[optB86b-vdW] PtPdGeSi [Pmn2_1]: cell volume per atom = 15.8 A^3/atom
[MS0] MoAlO4 [Cmmm]: ΔH_f = -2.51 eV per atom
[vdW-DF-cx] PbZnSnS3 [P3m1] (remark: doubtful: it includes the strain energy of another functional's geometry): ΔH_f = -0.72 eV per atom
[r2SCAN+rVV10] OsC4O4 [Ibam] (remark: without LO-TO splitting): highest optical phonon frequency at Γ = 2183 cm^-1
[GGA-PBEsol] Pb2Zn3S2Se3 [R3m]: cell volume per atom = 26.2 A^3/atom
[r²SCAN] Mg2AlB6 [R-3m]: cell volume per atom = 9.0 A^3/atom
[optB86b-vdW] Nb2TaMo4 [R3m]: calculated band gap = 0.00 eV
[r²SCAN] Cd5SSe2Te2 [R3m]: theoretical density = 6.855 g cm⁻³, average nearest-neighbor distance = 2.875 Å, a = 4.089 Å, c-axis lattice parameter = 50.55 Å, mean distance between the Cd site and its first-shell neighbors = 2.908 Å
[HISS+SOC] YZr2Rh [P4mm] (remark: doubtful: it relaxed to a cell whose proportions differ from the given one's by over 8%): near-Fermi-level density of states (DOS, window half-width ≈ 0.2 eV) = 0.440 states/eV per atom, ⟨v_F⟩ = 3.294 10⁵ m/s
[HSE] Au2PdIn [I4/mmm]: calculated band gap = 0.00 eV
[GGA-PBEsol] Ag2SnPbBr6 [Cm], biaxial ε_∥ = -1%, (001) plane: min. optical phonon freq. at Γ (imag. as negative) = 15.65 cm^-1, average high-frequency dielectric constant = 4.788, directionally averaged long-wavelength refractive index = 2.188
[N12] Ti6InPb [Pm-3]: ΔH_f = -0.12 eV per atom